Computed values

Q: What does PBE give for C in Fd-3m (+1.6% uniaxial strain along [001], other dimensions held)?
A: The harmonic average of the effective mass of holes over crystal directions is 0.342 m₀.
Experiment gives unstrained C (diamond, Fd-3m) a hole mass of 0.75 m_e (300 K, density-of-states).

Task: estimate the PBE result for ordered Mg0.5Zn0.5Se in P3m1 (ε_biax = -1.5% in the (0001) plane, all other strains zero).
Answer: harmonic average of the effective mass of holes over crystal directions 0.352 m₀

Task: estimate the PBE result for the lithium silver bromide LiAg3Br4 in Pm-3m.
Answer: harmonic average of the effective mass of holes over crystal directions 0.574 m₀

Q: What does PBEsol give for ordered Ta0.75Nb0.25RuSb in P-43m?
A: The harmonic average of the effective mass of holes over crystal directions is 0.660 m₀, the polycrystalline shear modulus in the Voigt-Reuss-Hill approximation is 74.76 GPa, the VRH-averaged elastic modulus E is 198.6 GPa, the Γ-point frequency of the computational cell's topmost phonon branch is 259.1 1/cm, the enthalpy of mixing ΔH_mix from the F-43m end members TaRuSb and NbRuSb is -0.800 meV per atom and the Hill-averaged Poisson ratio is 0.328.

Task: estimate the PBEsol result for cubic ZnS.
Answer: harmonic average of the effective mass of holes over crystal directions 0.355 m₀, polycrystalline shear modulus in the Voigt-Reuss-Hill approximation 34.53 GPa, VRH-averaged elastic modulus E 90.55 GPa, c11 107.8 GPa and c12 66.02 GPa
As measured, it has a hole mass of 0.59 m_e (zincblende, 300 K), a shear modulus of 33 GPa (cubic, polycrystal, 293 K, isotropic average from single-crystal data), a Young's modulus of 75 GPa (zincblende), a C11 of 104.6 GPa (zincblende, 300 K) and a C12 of 65 GPa (cubic, single crystal).

Q: What does PBEsol+U give for ZnSiN2 in P3m1 (+2% isotropic strain within the (0001) plane)?
A: The harmonic average of the effective mass of holes over crystal directions is 0.688 m₀, the E(ε) − E(0) is 9.996 meV per atom and the mean biaxial stress (tension positive) is 8.031 GPa.

Task: estimate the AM05 result for AlB2N2P in I-4m2.
Answer: harmonic average of the effective mass of holes over crystal directions 0.367 m₀

Task: estimate the PBEsol result for Li6BiSb in Pmmn (2 + 2 superlattice).
Answer: harmonic average of the effective mass of holes over crystal directions 0.255 m₀, polycrystalline shear modulus in the Voigt-Reuss-Hill approximation 25.03 GPa, VRH-averaged elastic modulus E 59.63 GPa, Hill-averaged Poisson ratio 0.191, speed of sound (longitudinal, polycrystalline) 3.896 km s⁻¹ and transverse acoustic velocity vT in polycrystalline form 2.407 km s⁻¹

Task: estimate the PBEsol result for KAsS2 in R-3m (remark: doubtful).
Answer: harmonic average of the effective mass of holes over crystal directions 1.016 m₀

Task: estimate the PBEsol result for Ga2AlP2Sb in I-4m2.
Answer: harmonic average of the effective mass of holes over crystal directions 0.163 m₀, polycrystalline shear modulus in the Voigt-Reuss-Hill approximation 40.99 GPa, VRH-averaged elastic modulus E 103.4 GPa, c11 137.9 GPa and c12 27.99 GPa

Q: What does PBE+D3 give for the cadmium magnesium nitride CdMg2N2 in P-3m1 (remark: doubtful: the gap is so narrow that the bands may be inverted)?
A: The harmonic average of the effective mass of holes over crystal directions is 1.032 m₀.

Q: What does LDA give for zinc-blende BP in F-43m?
A: The harmonic average of the effective mass of holes over crystal directions is 0.286 m₀.

Task: estimate the RPBE+D3 result for the gallium aluminum nitride Ga2AlN3 in Imm2.
Answer: harmonic average of the effective mass of holes over crystal directions 0.475 m₀

Q: What does LDA give for wurtzite ZnTe in P6_3mc?
A: The harmonic average of the effective mass of holes over crystal directions is 0.206 m₀.
When ZnTe (phase not stated) is measured, the hole mass is 0.6 m_e (weighted average).

Task: estimate the PBEsol result for BaCO3 in R3m (+3% uniaxial strain along [0001]) (remark: doubtful).
Answer: harmonic average of the effective mass of holes over crystal directions 2.410 m₀

Q: What does r2SCAN give for zinc-blende GaP (-0.75% isotropic strain within the (001) plane)?
A: The harmonic average of the effective mass of holes over crystal directions is 0.227 m₀, the E(ε) − E(0) is 1.082 meV per atom and the mean biaxial stress (tension positive) is -1.154 GPa.
In the lab, unstrained GaP (zincblende, F-43m) shows a hole mass of 0.5 m_e (300 K).

Task: estimate the LDA (VWN) result for wurtzite BeS in P63mc.
Answer: harmonic average of the effective mass of holes over crystal directions 0.571 m₀

Q: What does r2SCAN give for the potassium yttrium selenide KYSe2 in R-3m?
A: The harmonic average of the effective mass of holes over crystal directions is 0.481 m₀.

Q: What does LDA give for NaNCO in R3m?
A: The harmonic average of the effective mass of holes over crystal directions is 2.220 m₀.

Q: What does PBEsol give for ordered Mg0.5Hg0.5S in P-4m2 (-3% uniaxial deformation along [001])?
A: The harmonic average of the effective mass of holes over crystal directions is 0.339 m₀, the polycrystalline shear modulus in the Voigt-Reuss-Hill approximation is 16.16 GPa, the VRH-averaged elastic modulus E is 44.39 GPa, the c11 is 92.22 GPa and the c12 is 41.68 GPa.

Task: estimate the LDA result for half-Heusler TaFeSb in F-43m.
Answer: harmonic average of the effective mass of holes over crystal directions 0.904 m₀, polycrystalline shear modulus in the Voigt-Reuss-Hill approximation 101.1 GPa, VRH-averaged elastic modulus E 260.3 GPa, c11 376.3 GPa and c12 118.4 GPa

Q: What does PBEsol give for the copper scandium gallium oxide Cu2ScGaO4 in R-3m (1/1 superlattice) (remark: doubtful: two programs disagree under PBEsol)?
A: The harmonic average of the effective mass of holes over crystal directions is 2.371 m₀.

Task: estimate the GLLB-SC result for AlB2N3 in I-4m2 (ε_biax = +1% in the (100) plane, all other strains zero).
Answer: harmonic average of the effective mass of holes over crystal directions 0.824 m₀

Task: estimate the r²SCAN+rVV10 result for GaB2N2P in I-4m2 (on the lattice of AlB2N2P).
Answer: harmonic average of the effective mass of holes over crystal directions 0.339 m₀

Q: What does GLLB-SC give for B1 CaS (+2.4% uniaxial deformation along [001])?
A: The harmonic average of the effective mass of holes over crystal directions is 0.600 m₀.

Q: What does PBEsol give for zinc-blende CdTe in F-43m (+1.2% biaxial strain in the (001) plane)?
A: The harmonic average of the effective mass of holes over crystal directions is 0.125 m₀, the polycrystalline shear modulus in the Voigt-Reuss-Hill approximation is 14.15 GPa, the VRH-averaged elastic modulus E is 37.98 GPa, the E(ε) − E(0) is 1.178 meV per atom and the mean biaxial stress (tension positive) is 0.473 GPa.
In the lab, unstrained CdTe (F-43m) shows a shear modulus of 14.2 GPa and a Young's modulus of 38.4 GPa. In the lab, unstrained CdTe (zincblende, F-43m) shows a hole mass of 0.63 m_e (300 K).

Q: What does PBEsol give for w-BN (ε_biax = +1.6% in the (11-20) plane, all other strains zero)?
A: The harmonic average of the effective mass of holes over crystal directions is 0.685 m₀, the E(ε) − E(0) is 9.501 meV per atom and the mean biaxial stress (tension positive) is 15.81 GPa.

Task: estimate the PBE result for zinc-blende InP in F-43m.
Answer: harmonic average of the effective mass of holes over crystal directions 0.095 m₀
In experiments on it, the hole mass is 0.4 m_e (sphalerite).

Q: What does PBEsol give for half-Heusler ScNiSb (remark: doubtful: the gap is so narrow that the bands may be inverted)?
A: The harmonic average of the effective mass of holes over crystal directions is 0.354 m₀.

Task: estimate the mBJ result for Mg3S2Se in I-4m2 (remark: doubtful).
Answer: harmonic average of the effective mass of holes over crystal directions 1.242 m₀

Task: estimate the r2SCAN result for zinc-blende AlAs in F-43m (at 2 GPa).
Answer: harmonic average of the effective mass of holes over crystal directions 0.274 m₀

Q: What does mBJ give for antifluorite Na2O (at 5 GPa) (remark: doubtful)?
A: The harmonic average of the effective mass of holes over crystal directions is 8.751 m₀.